Computed values

ZrSi2C3 (space group Imm2) (-3% uniaxial strain along [010]) was studied in PET-OMAD-S (machine-learned potential), where its strain energy Es equals 8.544 meV atom⁻¹ and its uniaxial stress σ (positive in tension) equals -6.157 GPa.
Within DD-RSH-CAM, rhombohedral Ba2AgAs (space group R-3m, no. 166) (in the Ba2AgP lattice) is found to have a computed direct band gap of 1.151 eV.
Within r2SCAN meta-GGA, monoclinic Mg2HfO4 (space group C2/m, no. 12) is found to have a mean interatomic distance between magnesium and its 4 nearest neighbouring atoms of 1.985 Å.
Within r2SCAN meta-GGA, tetragonal HfZrZnIn (space group I4/mmm, no. 139) (under 10 GPa) is found to have an atomic volume of 18.3 Å³/atom.
LaAu4Ag2 (space group I4/mmm) was studied in WC, where its density of electronic states g(E) within roughly 0.2 eV on either side of the Fermi level equals 0.519 states/eV per atom.
MgPb2I6 (space group C2/m) (+1.5% uniaxial strain along [010]) was studied in HSE06+D3(BJ), where its computed E_gap equals 3.09 eV.
Within OFR2, orthorhombic Y3Lu3Al2O2 (space group Fmmm, no. 69) (remark: doubtful: the cell and its end members may not have kept one structure) is found to have a formation energy referenced to the Pm-3m phases of Y3AlO and Lu3AlO of 0.155 meV atom⁻¹.
tetragonal BeMgSe2 (space group P-4m2, no. 115) was studied in r2SCAN meta-GGA, where its theoretical density equals 3.697 g/cc, its avg. NN distance rNN equals 2.352 Å, its unit-cell parameter a equals 3.871 Å, its c-axis lattice parameter equals 5.732 Å and its ⟨dNN⟩ (Mg site, 4-fold coordination) equals 2.538 Å.
Within DFT (PBEsol), tetragonal Ta2Pd (space group I4/mcm, no. 140) is found to have an elastic stiffness c33 of 428.6 GPa, an elastic stiffness c44 of 80.01 GPa, an intraband plasma frequency ωp (isotropic average) of 3.671 eV, an intraband plasma frequency ωp (E ∥ ab) of 3.267 eV, a c-axis Drude plasma frequency of 4.369 eV and a (ρλ)_avg over directions of 12.00 10⁻¹⁶ Ω m².
Within DFT (PBEsol), rhombohedral Ag3LuBr6 (space group R3, no. 146) (remark: doubtful) is found to have a hole effective mass (harmonic mean over directions) of 1.639 m_e.
monoclinic Hf6Al3C2N (space group C2/m, no. 12) was studied in r2SCAN meta-GGA, where its formation energy equals -0.89 eV per atom.
W3Mn (space group Cmmm) was studied in HSE06 hybrid DFT (remark: doubtful), where its lowest Γ-point phonon frequency excluding acoustic modes (imaginary reported as negative) equals 79.46 1/cm.